Calculated properties

crystal, space group, case, method, E_form [eV]
Lu2YN3, "Immm, #71", "point defect V_N (q = 0), N-rich conditions", r2SCAN, 3.06
Pa2UTa3C6, "P6_3/mcm, #193", "point defect V_C (q = 0), C-rich conditions", r2SCAN, 2.06
CaMg15Ge16AsN31, "P1, #1", "point defect V_Ge (q = 0), Ge-rich conditions", r2SCAN, 0.11
Mg2RhTe3, "P6_3/mmc, #194", "point defect V_Mg (q = 0), Mg-rich conditions", r2SCAN, 0.57
Si5O2N2, "P2_1, #4", "point defect V_N (q = 0), N-rich conditions", r2SCAN, 5.81
Al2VS4, P-3m1, "neutral V vacancy, V-rich", r2SCAN+rVV10, 2.60
Fe5Pt4, I4/mmm, "neutral Fe vacancy, Fe-rich", r2SCAN, 1.41
cubic Lu2O3, -, "point defect V_Lu (q = 0), Lu-rich conditions", r2SCAN, 13.95